Simulation summary

Ca2AlSn3Ge4 in No. 8 | DFT (LDA) (remark: doubtful: it includes the strain energy of another functional's geometry) | enthalpy of mixing ΔH_mix from the P-3m1 end members CaAl2Ge2 and CaSn2Ge2 30.35 meV per atom
CaAlSnGe2 in No. 8 | DFT-PBEsol (remark: doubtful: the cell and its end members may not have kept one structure) | enthalpy of mixing ΔH_mix from the P-3m1 end members CaAl2Ge2 and CaSn2Ge2 63.38 meV per atom